a-SiO2 surface at a coverage of 4.1 OH/nm², band of the Si-O stretch of OH bonded to Si (mixed with the motion of the slab's own bonds; bend of OH bonded to Si; the higher in wavenumber of 2 such; one mode per cell) at the reacting site after the step O-H* + O-SiH3* → (O)2SiH2* + H2 (earlier: SiH3(NiPr2) binds at O-H and loses NiPr2 as HNiPr2), 1.5 nm² cell; rev-vdW-DF2 (remark: one small patch, and a learned potential made the glass; the product may have lower forms); mean length of the stretching bonds 1.619 Å
clean Si(001)-(2×1) surface, band of the symmetric Si-H stretch of SiH3 bonded to Ge (one mode per cell) at the reacting site after the step SiH4(g) → SiH3* + H* (at neighbouring atoms of two dimers in one row (bare Si and bare Ge)), 2.4 nm² cell; r2SCAN+rVV10 (remark: the product may have lower forms); mean length of the stretching bonds 1.483 Å; Cartesian force constant between the bond's two atoms (along the bond) 16.9 eV/Å²